Simulation summary

HSE06 hybrid DFT run on nickel chloride (space group P6₃mc), chlorine-site sulfur (site 2 of 2), 1/16 substitution finished: calculated maximum bandgap in the neighbourhood of the Fermi energy = 2.236 eV, calculated gap between the highest occupied and lowest unoccupied levels = 0.000 eV, net spin magnetisation per cell = 15 μ_B, highest spin magnetic moment among all atomic sites = 1.635 μ_B; vs measured: undoped NiCl2 (phase not stated): band gap 4.7 eV (charge-transfer gap)